compound	symmetry	case	theory	remark	result
low-density non-crystalline InGaZnO$_4$ (mass density 4.75 g/cm³)	-	O atom (bonded to 3 Ga; 2.95 Å from the defect) at an O vacancy holding one H (charge -1; as H on metal; the missing O was bonded to 1 Ga and 2 Zn; nearest metals Ga at 1.8 Å, Zn at 2.3 Å, Zn at 2.7 Å, In at 3.1 Å and Ga at 3.8 Å)	DFT-r2SCAN	not checked against measurements; a learned potential made the glass; metals trap two of the electrons, and in HSE06 such forms are almost never as stable as charge +1; without the cell's charged background, about 0.2 eV higher per unit of positive charge; with the core hole its sign may differ	initial-state O 1s binding-energy shift (relative to its element's mean in the defect-free film) 0.42 eV; initial-state O 1s binding-energy shift (relative to the same atom without the defect) 0.08 eV
α-cristobalite SiO$_2$(101) with 4.9 Q³ silanols/nm²	-	C atom (in C12H34HfN4; bonded to 2 H, N and C; one of 4 alike) of reacted Hf(NEtMe)4 (turned into C12H34HfN4 (with H2 from the slab, on O)), coverage 0.61 per nm²	r²SCAN+rVV10	other products may be lower	shortest bond length C-H 1.09 Å; longest bond length C-H 1.10 Å; bond length C-N 1.49 Å; bond length C-C 1.51 Å; height above the adsorbate-free surface's top heavy atom 2.0 Å
three-layer MoS$_2$/WS$_2$/MoS$_2$ vdW heterostack with stacking order AbA-BcB-CaC (lowest layer first)	-	sites lettered from the bottom, anions in capitals, strained to a common lattice	r²SCAN+rVV10	not checked against measurements	share of the conduction band minimum on layer 2 from the bottom 0.00 %; share of the conduction band minimum on layer 3 from the bottom 0.00 %
zinc-blende GaAs	F-43m	interstitial Ir, net spin 1 μB at charge 0 and 0 μB at charge -1	HISS	this method missed its lab check	transition level above valence band (0/-1) 1.31 eV; transition level below conduction band (0/-1) 0.41 eV
an O vacancy near the interface of HfO2/SiO2 on Si(001)	-	1.6 Å into the amorphous HfO2 from interface 2, the first interface of SiO2 with HfO2, total charge +1, reaction: H in the O vacancy → the vacancy + H on a nearby anion	DFT-r2SCAN	one path at one site in one model; an end point may not be fully relaxed; not checked against measurements	forward barrier 2.94 eV; reverse barrier 0.61 eV; reaction energy (final less initial state) 2.34 eV
wurtzite AlN	P6$_3$mc, #186	O–vacancy defect pair (O$_{\mathrm{N}}$–v$_{\mathrm{N}}$), charge -1, spin 1/2, about Cs symmetry, nucleus: Al with 4 N at 1.88 to 1.91 Å, 3.44 Å from the atom with the most spin, mean of 2 alike	r²SCAN on HSE06 geometries	-	net spin on the atom (in its Voronoi cell) 0.006 electrons
aqueous conversion of [In(C2H7NO)(H2O)4]³⁺ (octahedral, singlet, ligand bound by 1 alcohol OH and 1 amine N, protonated at coordinated alcohol O) to [In(C2H7NO)(H2O)5]³⁺ (octahedral, singlet, ligand bound by 1 amine N, protonated at alcohol O)	-	balanced by liquid water; ligand, in any protonation state: ethanolamine	r²SCAN-D4/SMD//B3LYP-D4 with no outer waters	not checked against measurements	standard Gibbs energy change at 25 °C 8.9 kJ/mol
1,2,4-triazole adsorbed on 4H-SiC(0001), with one OH on each top Si atom	-	coverage 1.02 per nm², intact	r²SCAN+rVV10	an idealized termination	shortest hydrogen bond (O-H···N, from the surface's H to the acceptor) 1.73 Å; largest change in N-H bond length on adsorption 0.017 Å; largest change in C-N bond length on adsorption -0.007 Å; largest change in N-N bond length on adsorption -0.004 Å
α-Al$_2$O$_3$	-	Cr dopant on an Al site, neutral, 3 unpaired electrons, 1e20 defects/cm³, averaged over directions	HSE06 (partly with r²SCAN force constants) + T-matrix and Boltzmann transport	the same calculation in r2SCAN missed its lab check; leaves out scattering by the defect's spin or reorientation	lattice thermal conductivity at 300 K (free paths limited by boundaries to 20 nm) 12.3 W/(m K); lattice thermal conductivity at 300 K (free paths limited by boundaries to 100 nm) 20.5 W/(m K); lattice thermal conductivity at 300 K (free paths limited by boundaries to 1000 nm) 30.0 W/(m K)
Si segregant at the Ti-terminated Rh(111)/TiN(111) coincidence interface	-	one solute atom per 1.00 nm², matched at 16:13 surface cells, rotated by 13.9°, TiN strained by -0.4% and -0.4%	DFT-r2SCAN	not checked against measurements; an idealized interface, with no sites tried inside the TiN; the conductor would break within itself first	free-surface segregation energy from a substitutional site in bulk Rh (negative if bound) (solute on the Rh fracture surface) -0.61 eV
a-In-Sn-Zn-O with an In:Sn:Zn atomic ratio of 1:1:1	-	-	DFT-r2SCAN	a learned potential made the glass; not checked against measurements	mean Bader charge of In 1.95 e; mean Bader charge of Sn 2.54 e; mean Bader charge of Zn 1.32 e; mean Bader charge of O -1.29 e
In-Zn-O in the amorphous phase (In:Zn at. ratio 1:1)	-	In atom (bonded to 6 O; to 5 O without the defect; 2.04 Å from the defect) at an O vacancy holding one H (charge +1; as H on metal; the missing O was bonded to 3 In and 1 Zn; nearest metals In at 2.0 Å, In at 2.3 Å, In at 2.5 Å, Zn at 2.6 Å and Zn at 2.6 Å)	LAK on r²SCAN geometries	such values missed their lab check, which had only other elements; a learned potential made the glass	quadrupole coupling C_Q of ¹¹⁵In -153 MHz
Si(100)(2×1) with H–Si–Si–H dimers after taking up 3.4 × 10¹⁴ HF/cm²	-	recoil ejection of SiF3 from the surface, kick along the outward normal to the group SiF3 as a whole, which has 1 Si-Si bond to the surface and whose Si lies 1.08 Å below the highest atom, 1.18 nm² cell at 0 K	PBEsol on r²SCAN geometries	the same calculation in r2SCAN missed its lab check on differences between elements' cohesive energies	frozen-atom removal energy (to take neutral SiF3 far away with every atom frozen) 3.27 eV
reaction Si2H6* → 2 SiH3* on Si-terminated tetragonal MoSi2(112) precovered with 12.1 O per nm²	-	1.24 nm² cell	rev-vdW-DF2	not checked against measurements; the surface itself rearranges; the layer has a lower arrangement that the search missed; may include a further rebuilding of the surface	reaction energy (each species adsorbed separately) 0.11 eV
gaseous MoF3Cl⁺	-	doublet, cation of: chlorotrifluoromolybdenum	ωB97X-D3(BJ)	-	highest Hirshfeld spin population on one F atom 0.07; Hirshfeld spin population on the Cl atom 0.10
gas-phase ion-pair dissociation e⁻ + SiH$_2$Cl$_2$ → SiHCl$_2$⁺ + H⁻ + e⁻	-	-	PBE0-D3(BJ)//ωB97X-D3(BJ)	not checked against measurements	thermochemical threshold energy at 0 K 10.98 eV